First-principles data

* amorphous HfO2 on amorphous InGaZnO4, O atom (bonded to 3 Hf at 2.10 to 2.13 Å; 4.4 Å from the defect's centre; 4.4 Å into the amorphous HfO2 from the interface) at interstitial O (charge -2; 5.8 Å into the amorphous HfO2 from the interface) in a stack: PBEsol ΔSCF on HSE06 geometries (remark: atoms' shifts narrowly missed their lab check; one small model of the interface; includes a wider rearrangement of the stack; atoms move off their sites) EB(O 1s, with defect) − EB(O 1s, same atom without defect) 0.44 eV, initial-state O 1s binding energy shift relative to the same atom in the defect-free structure 0.36 eV, final-state relaxation contribution to the O 1s BE shift vs. the same atom with no defect 0.08 eV
* α-cristobalite SiO2(101) surface with 4.9 single silanol groups per nm², band of the O-H stretch of weakly hydrogen-bonded OH bonded to Si (the lower in wavenumber of 2 such; 2 modes per cell) at the reacting site before the step O-H* + SiMe2(NMe2)2 → O-SiMe(NMe2)2* + CH4, 1.6 nm² surface cell: rev-vdW-DF2 (remark: such values missed their lab check in r2SCAN+rVV10) intensity-weighted mean harmonic frequency 3539 cm⁻¹
* amorphous indium gallium zinc oxide with an atomic ratio of In:Ga:Zn = 1:1:4, O atom (neighbours Zn at 1.92 Å (which has 4 O), Zn at 2.04 Å (4 O), Ga at 2.08 Å (4 O), In at 2.12 Å (5 O); 2.49 Å from the defect) at an O vacancy (charge 0; the missing O was bonded to 2 Ga and 2 Zn; nearest metals Ga at 1.5 Å, Ga at 1.6 Å, Zn at 2.5 Å, Zn at 2.8 Å and Zn at 3.3 Å): HSE06 ΔSCF on r2SCAN geometries (remark: not checked against measurements; a learned potential made the glass; includes a lasting rearrangement of the glass) ΔBE(O 1s) relative to the O mean in the defect-free film -0.04 eV
* [TiCl4(OH)(H2O)]²⁻ anion in water, octahedral, S = 1/2: B3LYP-D4/C-PCM with no outer waters O–H bond length of the H with the most positive partial charge 0.973 Å, zero point energy EZP 106.7 kJ/mol, number of atoms directly bonded to the titanium atom 6